Computed values

Crystal & Symmetry & Case & Functional & Remark & Result \\
\hline
T2-Ta5B2Si & I4/mcm & neutral Ta vacancy (9-fold site), 32-atom cell & r²SCAN & - & average DOS within approximately ±0.4 eV of the Fermi level 0.341 states/eV per atom \\
trigonal Zr$_3$InCN & P$\bar{3}$m1, #164 & neutral Zr-on-In antisite, 36-atom simulation cell & HSE06 & - & average DOS within approximately ±0.4 eV of the Fermi level 0.341 states/eV per atom \\
trigonal LaPdCd & P31m, #157 & neutral native Pd interstitial, 27-atom simulation cell & PBEsol & - & average DOS within approximately ±0.4 eV of the Fermi level 0.650 states/eV per atom \\
monoclinic Mn$_3$TeO$_8$ & P2, #3 & neutral O vacancy (site 3 of 4), 24-atom simulation cell & r²SCAN & - & average DOS within approximately ±0.4 eV of the Fermi level 0.199 states/eV per atom; spin polarisation in the vicinity of the Fermi level 99.59 %; net spin magnetic moment per cell 22 μ_B; largest local magnetic moment (spin contribution) 3.547 μ_B \\
tetragonal Ti$_6$Ga$_2$C & P4/mmm, #123 & - & PBEsol & - & average DOS within approximately ±0.4 eV of the Fermi level 1.013 states/eV per atom \\
monoclinic Y$_2$GaSn$_2$ & C2/m, #12 & - & optPBE-vdW & - & average DOS within approximately ±0.4 eV of the Fermi level 0.544 states/eV per atom \\
tetragonal Ti$_6$MoNi & I4/mmm, #139 & - & r²SCAN & - & average DOS within approximately ±0.4 eV of the Fermi level 1.307 states/eV per atom \\
monoclinic PdPtCu$_5$ & Cm, #8 & - & OFR2 & - & average DOS within approximately ±0.4 eV of the Fermi level 0.369 states/eV per atom \\
tetragonal Zr$_2$Rh$_2$Au & P4/mbm, #127 & Nb incorporated on the Zr sublattice, substituted fraction x = 1/12 & HSE06 & - & average DOS within approximately ±0.4 eV of the Fermi level 0.488 states/eV per atom \\
hexagonal BaSi$_2$ (barium disilicide) & P6/mmm, #191 & Eu incorporated on the Ba sublattice, substituted fraction x = 1/12 & PBEsol+D3(BJ)+U & - & average DOS within approximately ±0.4 eV of the Fermi level 0.523 states/eV per atom; spin polarisation in the vicinity of the Fermi level -0.10 %; net spin magnetic moment per cell 7.029 μ_B; largest local magnetic moment (spin contribution) 6.724 μ_B \\
NiAs-type IrSn & - & Co incorporated on the Sn sublattice, x_Co = 16.7% & OFR2 & - & average DOS within approximately ±0.4 eV of the Fermi level 0.615 states/eV per atom; spin polarisation in the vicinity of the Fermi level -19.49 %; net spin magnetic moment per cell 2.794 μ_B; largest local magnetic moment (spin contribution) 2.143 μ_B \\
cubic CaRhP & P2$_1$3, #198 & - & TM & - & average DOS within approximately ±0.4 eV of the Fermi level 0.315 states/eV per atom \\
rhombohedral TiV$_2$NiSi$_2$ & R$\bar{3}$m, #166 & neutral Ti vacancy, 24-atom simulation cell & r²SCAN & - & average DOS within approximately ±0.4 eV of the Fermi level 0.990 states/eV per atom \\
hexagonal Mg$_4$IrRhGe$_2$ & P$\bar{6}$m2, #187 & - & HSE06 & doubtful & average DOS within approximately ±0.4 eV of the Fermi level 0.203 states/eV per atom \\
tetragonal SrAgO$_2$ & P4/mmm, #123 & neutral O vacancy, 32-atom simulation cell & MS-B86bl & - & average DOS within approximately ±0.4 eV of the Fermi level 0.148 states/eV per atom \\
hexagonal Sc$_3$Zr & P$\bar{6}$m2, #187 & Na incorporated on the Zr sublattice, substituted fraction x = 1/9 & vdW-DF2 & - & average DOS within approximately ±0.4 eV of the Fermi level 1.619 states/eV per atom \\